Computed values

CoFe2 in I4/mmm, tetragonal, at 12 GPa by DFT (LDA) -> net magnetic moment μ 2.25 μB per atom
NbSi4C5 in I-4m2, tetragonal by TASK -> theoretical energy gap 0.00 eV
ZnMnHg2S2Se2 in P1, triclinic, (001) plane strained biaxially by +1.5% by DFT (LDA) -> maximum site-projected spin moment 4.580 μB
ordered Cs0.5K0.5Cl0.5I0.5 in R3m, rhombohedral by DFT-r2SCAN -> volume per atom 43.5 A^3/atom